Calculated properties

Within HSE06 (relaxed in HSE06), F at an interstitial site in amorphous In-Ga-Zn oxide (In:Ga:Zn = 10:1:1 at. ratio) (at a site where it rests at charge -1 as a fluoride ion, with F bonded to In at 2.20 Å, Ga at 2.22 Å, In at 2.25 Å, In at 2.47 Å, Fermi level at the conduction band minimum, against ½F2) (remark: a learned potential made the glass; not checked against measurements; one site in one model; includes a lasting rearrangement of the glass) is found to have a formation energy (charge -1) of -2.48 eV. the Rh(C2H4)Cl2 adsorbate on Rh(111) was studied in RPBE//rev-vdW-DF2 (remark: the same calculation in rev-vdW-DF2 missed its lab check), where its formation energy (against Rh(s), CH4(g), HCl(g) and H2(g)) equals 1.41 eV. a single H2O inserted into amorphous In-Ga-Zn oxide (1:1:4 cation ratio) as an intact molecule or an OH pair (at a site beside a void where it rests at charge 0 as two hydroxyls, with O bonded to Zn at 2.11 Å, In at 2.26 Å, and O bonded to Zn at 1.97 Å, Zn at 2.08 Å, Zn at 2.18 Å, Fermi level at the conduction band minimum, against water vapour) was studied in DD-PBE0 (remark: a learned potential made the glass; not checked against measurements, and a related check on crystals missed; without dispersion; one site in one model; includes a lasting rearrangement of the glass), where its formation energy (charge 0) equals -0.93 eV. Within RPBE//rev-vdW-DF2, Co(CH3NC(CH3)NCH2)(ads) on CoSi2(110) terminated by a mixed Co/Si layer (remark: the same calculation in rev-vdW-DF2 missed its lab check) is found to have a formation energy (against Co(s), CH4(g), NH3(g) and H2(g)) of 4.30 eV. Within rev-vdW-DF2, CNH on Si-terminated RhSi(011) in the MnP structure, indexed with b < a < c (remark: this method missed its lab check) is found to have a formation energy (against CH4(g), NH3(g) and H2(g)) of 2.20 eV. the CH3CH2C adsorbate on Ir(111) was studied in RPBE//rev-vdW-DF2 (remark: the same calculation in rev-vdW-DF2 missed its lab check), where its formation energy (against CH4(g) and H2(g)) equals 2.17 eV. Ru(10-11)-adsorbed Ru(CH2C(CH)CH2)(CO)3 was studied in RPBE//rev-vdW-DF2 (remark: the same calculation in rev-vdW-DF2 missed its lab check), where its formation energy (against Ru(s), CH4(g), H2O(g) and H2(g)) equals 8.95 eV. Co(CH3CH(CH3)NC(CH3)NC(CH3)CH3)(iPr-amd) adsorbed on Co/Si-terminated CoSi(100) (iPr-amd: N,N'-diisopropylacetamidinate) was studied in rev-vdW-DF2 (remark: this method missed its lab check; some starts fell apart, so it may be short-lived), where its formation energy (against Co(s), CH4(g), NH3(g) and H2(g)) equals 11.54 eV. Sc(CH3C(CH2)CH3)Cp2 adsorbed on Al/Sc-terminated Al3Sc(111) was studied in RPBE//rev-vdW-DF2 (remark: the same calculation in rev-vdW-DF2 missed its lab check; some starts fell apart, so it may be short-lived), where its formation energy (against Sc(s), CH4(g) and H2(g)) equals 14.88 eV. OH adsorbed on ethylbenzene-precovered Mo(110) (1.7 PhEt/nm²) (1.75 nm² cell, PhEt: ethylbenzene) was studied in r2SCAN+rVV10//rev-vdW-DF2 (remark: the same calculation in rev-vdW-DF2 missed its lab check on clean surfaces; the search may have missed a lower arrangement of the layer), where its formation energy (against H2O(g) and H2(g)) equals -1.36 eV. Within HSE06 (relaxed in HSE06), the N2 interstitial in amorphous In-Ga oxide with a cation ratio of In:Ga = 1:1 (mean over sites beside voids, Fermi level at the conduction band minimum, against N2 gas) (remark: a learned potential made the glass; not checked against measurements; without dispersion) is found to have a formation energy (charge 0) of 1.50 eV. Within RPBE//rev-vdW-DF2, Ru(acac)(CO) adsorbed on Ru/Si-terminated CsCl-type RuSi(110) (acac: acetylacetonate) (remark: the same calculation in rev-vdW-DF2 missed its lab check) is found to have a formation energy (against Ru(s), CH4(g), H2O(g) and H2(g)) of 8.63 eV. Within RPBE//rev-vdW-DF2, Ir(C2H4)(CO)3 adsorbed on the Al/Ir termination of IrAl(110) (remark: the same calculation in rev-vdW-DF2 missed its lab check) is found to have a formation energy (against Ir(s), CH4(g), H2O(g) and H2(g)) of 6.85 eV. Within HSE06 (relaxed in HSE06), F at an interstitial site in amorphous In-Ga-Zn oxide (In:Ga:Zn = 1:2:1 at. ratio) (at a site where it rests at charge -1 as a fluoride ion, with F bonded to Zn at 1.98 Å, Ga at 1.99 Å, Zn at 2.10 Å, Fermi level at the conduction band minimum, against ½F2) (remark: a learned potential made the glass; not checked against measurements; one site in one model) is found to have a formation energy (charge -1) of -3.23 eV. Within rev-vdW-DF2, CH2CCHCC adsorbed on the Al/Ni termination of NiAl(110) (remark: this method missed its lab check) is found to have a formation energy (against CH4(g) and H2(g)) of 6.88 eV. CH3CCH2 adsorbed on the Al-terminated (110) surface of γ-TiAl was studied in RPBE//rev-vdW-DF2 (remark: the same calculation in rev-vdW-DF2 missed its lab check), where its formation energy (against CH4(g) and H2(g)) equals 3.73 eV. cyclo[CH2CH2CH2CH2CH] adsorbed on Sc/Si-terminated ScSi(010) (axes c < a < b) was studied in optB88-vdW//rev-vdW-DF2 (remark: the same calculation in rev-vdW-DF2 missed its lab check; the program warned about an electronic state), where its formation energy (against CH4(g) and H2(g)) equals 3.12 eV. Hf(NH3)Br4 adsorbed on the Hf/N termination of HfN(100) was studied in optB88-vdW//rev-vdW-DF2 (remark: the same calculation in rev-vdW-DF2 missed its lab check; the program warned about an electronic state), where its formation energy (against Hf(s), HBr(g), NH3(g) and H2(g)) equals -11.60 eV. Within HISS, interstitial O in amorphous In-Ga-Zn oxide (In:Ga:Zn = 1:4:1) (at a site where it rests at charge 0 as a peroxide ion, with O bonded to Ga at 1.90 Å, Zn at 2.00 Å, and O bonded to Ga at 2.00 Å, Ga at 2.18 Å, Fermi level at the conduction band minimum, against ½O2) (remark: a learned potential made the glass; not checked against measurements, and a related check on crystals missed; one site in one model) is found to have a formation energy (charge 0) of 1.51 eV and a formation energy (charge -2) of -3.07 eV. the N2 interstitial in amorphous In-Zn oxide with a cation ratio of In:Zn = 2:1 (at a site beside a void where it rests at charge 0 as an N2 molecule, with N bonded to no metal, and N bonded to no metal, Fermi level at the conduction band minimum, against N2 gas) was studied in DD-PBE0 (remark: a learned potential made the glass; not checked against measurements; without dispersion; one site in one model; includes a lasting rearrangement of the glass), where its formation energy (charge 0) equals 1.85 eV. TaCp(CO) adsorbed on Si-terminated TaSi2(10-12) was studied in optB88-vdW//rev-vdW-DF2 (remark: the same calculation in rev-vdW-DF2 missed its lab check; the surface itself rearranges), where its formation energy (against Ta(s), CH4(g), H2O(g) and H2(g)) equals 4.88 eV. Within RPBE//rev-vdW-DF2, Ti(HCl)Cp(NH)Cl adsorbed on N/Ti-terminated TiN(100) (remark: the same calculation in rev-vdW-DF2 missed its lab check; some starts fell apart, so it may be short-lived) is found to have a formation energy (against Ti(s), CH4(g), HCl(g), NH3(g) and H2(g)) of 5.41 eV. SiOCH(CH3)2/C54-TiSi2(111) (Si-terminated) was studied in optB88-vdW//rev-vdW-DF2 (remark: the same calculation in rev-vdW-DF2 missed its lab check), where its formation energy (against CH4(g), H2O(g), SiH4(g) and H2(g)) equals 1.10 eV. an interstitial O2 molecule in amorphous In-Zn oxide (In:Zn = 1:2) (at a site beside a void where it rests at charge 0 as a triplet O2 molecule, with O bonded to In at 2.38 Å, and O bonded to In at 2.57 Å, Fermi level at the conduction band minimum, against O2 gas) was studied in r2SCAN (remark: a learned potential made the glass; not checked against measurements, and a related check on crystals missed; without dispersion; one site in one model; in a larger cell the conduction band may take its electrons), where its formation energy (charge -2) equals 0.54 eV.